Simulation summary

Crystal	Symmetry	Functional	Remark	Result
BaLaZn2Si2	P-3m1, trigonal	MACE-MPA-0 (machine-learned potential)	-	G_VRH 34.88 GPa; Young's modulus (Voigt–Reuss–Hill average) 84.41 GPa; C11 119.1 GPa; C12 24.21 GPa; C13 26.83 GPa; C33 61.75 GPa
Cr2TaNbC4	R-3m, rhombohedral	SevenNet-0 (machine-learned potential)	-	G_VRH 92.58 GPa; Young's modulus (Voigt–Reuss–Hill average) 245.9 GPa; C11 386.0 GPa; C12 204.3 GPa; C13 172.4 GPa; C33 303.0 GPa
Na2CrO4	I-42m	PET-OMat-S (machine-learned potential)	-	G_VRH 7.01 GPa; Young's modulus (Voigt–Reuss–Hill average) 19.32 GPa; C11 36.72 GPa; C12 22.97 GPa; C13 22.83 GPa; C33 30.36 GPa
FeCo4PdPt5Cu	Pm, monoclinic	MACE-MPA-0 (machine-learned potential)	-	G_VRH 92.08 GPa; Young's modulus (Voigt–Reuss–Hill average) 241.3 GPa; frequency of the highest optical mode at Γ in the computed cell 228.3 cm-1; mixing energy relative to FeCo4Pt6Cu and FeCo4Pd6Cu in the Pmm2 structure -5.405 meV atom⁻¹; VRH Poisson's ratio 0.310; vL (polycrystal) 4.796 km s⁻¹
AgZnAsO4	I-4, tetragonal	DFT (LDA)	doubtful: it relaxed to a cell whose proportions differ from the given one's by over 8%	G_VRH 10.08 GPa; Young's modulus (Voigt–Reuss–Hill average) 28.00 GPa; C11 88.04 GPa; C12 72.03 GPa; C13 47.92 GPa; C33 34.02 GPa
MgIn2SeSTe2	P1, triclinic	hybrid DFT (HSE06)	-	G_VRH 14.53 GPa; Young's modulus (Voigt–Reuss–Hill average) 36.91 GPa; mixing energy relative to MgIn2Se2Te2 and MgIn2S2Te2 in the C2 structure 0.179 meV atom⁻¹; VRH Poisson's ratio 0.270; vL (polycrystal) 3.160 km s⁻¹; polycrystalline transverse sound velocity 1.773 km s⁻¹
Y8IrZn2	C2/m, monoclinic	PET-OMat-S (machine-learned potential)	-	G_VRH 17.61 GPa; Young's modulus (Voigt–Reuss–Hill average) 47.42 GPa; VRH Poisson's ratio 0.346; vL (polycrystal) 3.576 km s⁻¹; polycrystalline transverse sound velocity 1.733 km s⁻¹; θD from elastic constants 194.2 K
Ba2AlBiO6	Fm-3m, cubic	DFT (PBEsol)	-	G_VRH 91.29 GPa; Young's modulus (Voigt–Reuss–Hill average) 225.2 GPa; C11 239.1 GPa; C12 91.68 GPa; C44 105.3 GPa; VRH Poisson's ratio 0.234